Computed values

ruthenium metal (P6_3/mmc), A-B-A-B sequence of close-packed steps on the (0001)-oriented surface, unreconstructed monolayer-high steps modeled by a (01-14) vicinal slab with 4.7 Å terraces, mean value for the two steps that alternate by LDA on rescaled PBEsol geometries (remark: such dipoles came out smaller than the few measured ones) → dipole moment per step-edge period μ_step (positive for a work function decrease) 0.182 D
W (Im-3m), step along [1-11] on the (110) surface, unreconstructed, one layer high, from the vicinal (6 5 -1) surface with terraces 14.2 Å wide by LDA on rescaled PBEsol geometries (remark: such dipoles came out smaller than the few measured ones) → dipole moment per step-edge period μ_step (positive for a work function decrease) 0.143 D
MoSi2, step along [001] on the (110) surface, C11b structure, unreconstructed, one layer high, from the vicinal (320) surface with terraces 11.3 Å wide by LDA on rescaled PBEsol geometries (remark: such dipoles came out smaller than the few measured ones) → dipole moment per step-edge period μ_step (positive for a work function decrease) -0.497 D
nickel monoaluminide (Pm-3m), step along [010] on the Al-terminated (100) surface, unreconstructed single-layer step, vicinal (201) surface, terrace width 5.7 Å, most stable edge termination in PBEsol at mid-range chemical potentials, lowest-coordinated atom 8-fold Al, deficit of 0.5 Al atoms per period relative to bulk plus terraces by LDA on rescaled PBEsol geometries (remark: such dipoles came out smaller than the few measured ones) → dipole moment per step-edge period μ_step (positive for a work function decrease) -0.168 D
titanium mononitride (Fm-3m), close-packed A-type step (square microfacet) on the N-terminated (111) surface, unreconstructed single-layer step, vicinal (335) surface, terrace width 9.5 Å, most stable edge termination in PBEsol at mid-range chemical potentials, lowest-coordinated atom 3-fold N, deficit of 0.33 N atoms per period relative to bulk plus terraces by GGA-PBEsol (remark: such dipoles came out smaller than the few measured ones) → dipole moment per step-edge period μ_step (positive for a work function decrease) 1.007 D
molybdenum (Im-3m), [01-1]-oriented step edge, as found on vicinal surfaces inclined toward (111), on the (211) face, non-reconstructed (855) vicinal slab, 1 ML step height, 11.7 Å terrace width by RPBE on rescaled PBEsol geometries (remark: rough, as it depends on the slab's thickness; such dipoles came out smaller than the few measured ones) → dipole moment per step-edge period μ_step (positive for a work function decrease) 0.102 D
CoSi2, B step (close-packed, with a triangular microfacet) on the (111) surface, fluorite structure, unreconstructed, terrace ending in a whole Si-Co-Si layer, one layer high, from the vicinal (221) surface with terraces 10.8 Å wide, second lowest-energy edge termination in PBEsol at midway chemical potentials, whose least coordinated atom is Si with 4 neighbours, with 1 more Si atom per period than the crystal and its terraces would have by r2SCAN+rVV10 on rescaled PBEsol geometries (remark: rough, as it depends on the slab's thickness; such dipoles came out smaller than the few measured ones) → dipole moment per step-edge period μ_step (positive for a work function decrease) 0.005 D
cobalt metal (P6_3/mmc), non-close-packed step running along [1-100] on the (0001) surface, unreconstructed monolayer-high steps modeled by a (11-28) vicinal slab with 4.9 Å terraces, mean value for the two steps that alternate by RPBE on rescaled PBEsol geometries (remark: such dipoles came out smaller than the few measured ones) → dipole moment per step-edge period μ_step (positive for a work function decrease) 0.343 D
tungsten silicide, surface step with line direction [3-31] on the (110) plane, C11b structure, unreconstructed, one layer high, from the vicinal (2 1 -3) surface with terraces 3.4 Å wide by r2SCAN+rVV10 on rescaled PBEsol geometries (remark: such dipoles came out smaller than the few measured ones) → dipole moment per step-edge period μ_step (positive for a work function decrease) -0.039 D
RuAl (Pm-3m), step along [011] on the Al-ended (100) surface, unreconstructed, one layer high, from the vicinal (5 -1 1) surface with terraces 10.5 Å wide, third lowest-energy edge termination in PBEsol at midway chemical potentials, whose least coordinated atom is Al with 7 neighbours, with 1 fewer Al atom per period than the crystal and its terraces would have by RPBE on rescaled PBEsol geometries (remark: such dipoles came out smaller than the few measured ones) → dipole moment per step-edge period μ_step (positive for a work function decrease) -0.878 D
nickel disilicide, densely packed, square-faceted A step on the (111) facet, CaF2-type, no reconstruction, vicinal (113) with 5.5 Å wide terraces ending in a complete Si-Ni-Si trilayer, step one trilayer high, 2nd-lowest-energy edge (PBEsol, mid-range μ), minimum edge CN = 5 on Si, +1 Si per period vs. bulk plus terraces by r2SCAN+rVV10 on rescaled PBEsol geometries (remark: such dipoles came out smaller than the few measured ones) → dipole moment per step-edge period μ_step (positive for a work function decrease) -0.117 D
metallic rhodium (Fm-3m), densely packed, square-faceted A step on the (111) facet, non-reconstructed (557) vicinal slab, 1 ML step height, 13.1 Å terrace width by LDA on rescaled PBEsol geometries (remark: such dipoles came out smaller than the few measured ones) → dipole moment per step-edge period μ_step (positive for a work function decrease) 0.145 D